Computed values

When N at an interstitial site in α-Al2O3 [#167] (+1 charge state, S = 1, near-C1 symmetry) is calculated with HSE06 hybrid DFT (remark: a lower, rearranged state exists; the ground state is unsure), the integrated spin density summed over all Al sites is 0.06 electrons, the integrated spin density summed over all N sites is 1.14 electrons and the integrated spin density summed over all O sites is 0.80 electrons.